Formula; Symmetry; System; Functional; Average volume per atom [Å^3/atom]
MnPd2Al4; R-3m; spin-unpolarized; DFT-PBEsol; 14.6